First-principles data

Crystal	Space group	System	Method	Remark	Result
Lu-doped zinc-blende Al₀.₇₅Sc₀.₂₅N (2.08% of cations replaced)	-	zero pressure, one Al₃₅Sc₁₂LuN₄₈ SQS	PBEsol	the same calculation in HSE06 missed its lab check	theoretical band gap Eg (counting any defect levels) 2.83 eV
α-alumina	R3̄c	interstitial nitrogen (Nᵢ), charge +1, spin 1, about C1 symmetry, nucleus: O with 4 Al at 1.85 to 2.00 Å, 2.34 Å from the atom with the most spin	HSE06	a lower, rearranged state exists; the ground state is unsure	¹⁷O principal hyperfine coupling constant (smallest in magnitude) -3.77 MHz; intermediate-magnitude principal value of the ¹⁷O hyperfine tensor -4.23 MHz; principal component of A(¹⁷O) with the largest absolute value -16.1 MHz; core contribution to the ¹⁷O Fermi contact term 3.01 MHz
amorphous multicomponent oxide with In, Ga and Zn cations in a mole ratio of 1:2:1	-	Ga atom (neighbours O at 1.82, 1.85 and 1.86 Å; H at 1.65 Å; nearest metal Ga at 2.98 Å; 1.65 Å from the defect) at an O vacancy holding one H (charge +1; as H on metal; the missing O was bonded to 1 In and 2 Ga; nearest metals Ga at 1.8 Å, In at 1.9 Å, Ga at 2.2 Å, Ga at 3.6 Å and Ga at 3.7 Å)	HSE06 ΔSCF on r²SCAN geometries	not checked against measurements; a learned potential made the glass; includes a lasting rearrangement of the glass; without the cell's charged background, about 0.2 eV higher per unit of positive charge	core-electron binding energy shift ΔCEBE of Ga 2p from the Ga mean in the defect-free film 0.00 eV
bare W(110) slab	-	F atom (in F5Mo; bonded to Mo) of the adsorbed product of the step MoF6 → MoF5* + F*, adsorbed at an areal density of 0.88/nm²	r²SCAN+rVV10	the product may have lower forms	internuclear distance of the fluorine-molybdenum bond 1.89 Å; Δz above the uppermost heavy atom of the adsorbate-free surface 4.0 Å
CHC(O)NC* fragmentation step giving CNCO* + CH* on an Ru(101̄5) slab	-	-	r²SCAN+rVV10//rev-vdW-DF2	the same calculation in rev-vdW-DF2 missed its lab check	forward activation barrier from the adsorbed reactant 0.72 eV
amorphous SiO₂ with 4.1 OH/nm²	-	reaction O-SiCl3* + H2O → O-SiCl2(OH)* + HCl (co-reactant's ligand exchange; following O-H* + SiCl4 → O-SiCl3* + HCl; the grafted Si is bonded to one O of the surface), slab model with a 1.45 nm² lateral cell	transition-state theory on HSE06-D3(BJ)//r²SCAN+rVV10	r2SCAN+rVV10 missed its lab check on barriers; a higher saddle may lie on the way; one patch of a glass that a learned potential made	log10 of the gas-surface reaction rate in s⁻¹ per free site at a reactant gas pressure of 1 Torr and 100 °C -3.4; log10 of the gas-surface reaction rate in s⁻¹ per free site at a reactant gas pressure of 1 Torr and 200 °C -2.5; log10 of the gas-surface reaction rate in s⁻¹ per free site at a reactant gas pressure of 1 Torr and 300 °C -2.0; log10 of the gas-surface reaction rate in s⁻¹ per free site at a reactant gas pressure of 1 Torr and 400 °C -1.6; log10 of the surface reaction rate constant in s⁻¹, starting from the adsorbed state, at 100 °C 0.1; log10 of the surface reaction rate constant in s⁻¹, starting from the adsorbed state, at 200 °C 2.2
step from cyclo[CCCH₂CH₂CCCH₂CH₂]* and O* (initial state) to cyclo[CCCH₂CH₂CCCH₂CH]* and OH* (final state) on the Ir(211) facet	-	-	RPBE//rev-vdW-DF2	-	reaction barrier referenced to the separately adsorbed reactants 1.76 eV
BN	F-43m	Frank partial of vacancy type, Burgers vector 1/3⟨111⟩, line along ⟨110⟩, fault plane (111), lowest core structure found, dipole array with cores 12 Å apart	HSE06 on r²SCAN geometries	not checked against measurements; the cell has little or no gap, so it may not be converged; a split core, whose energy depends on the cell	average line energy of the B- and N-terminated dislocation cores, sum of core, elastic strain and fault terms 3.730 eV/Å